First-principles data

## Os<sub>10</sub>Sc<sub>5</sub>Ta<sub>3</sub>Zr<sub>2</sub> (100) (space group I4/mmm, #139)
r2SCAN meta-GGA results
surface formation energy: 2.80 J m-2

## YPd4AgHg (space group Cmmm), (010) surface
r2SCAN meta-GGA results
surface formation energy: 0.65 J m-2

## BeSb2O6 (space group P42/mnm), (110) surface
r2SCAN meta-GGA results
surface formation energy: 1.14 J m-2

## PdIn (space group Pm-3m), (221) surface
DFT-LDA results
surface formation energy: 1.22 J m-2

## Mg<sub>2</sub>Si<sub>2</sub>TeY<sub>2</sub> (10-11) (space group P6<sub>3</sub>/mmc, #194)
r²SCAN+rVV10 results
remark: may be polar
surface formation energy: 1.07 J m-2

## Ag<sub>32</sub>AuF<sub>40</sub>Li<sub>7</sub> (100) (space group P2, #3)
r2SCAN meta-GGA results
surface formation energy: 0.46 J m-2

## LiMgNaSbSe<sub>4</sub>Tl (0001) (space group R3m, #160)
r2SCAN meta-GGA results
remark: may be polar
surface formation energy: 0.24 J m-2

## GaSiTa (110) (space group Fdd2, #43)
r2SCAN meta-GGA results
surface formation energy: 1.95 J m-2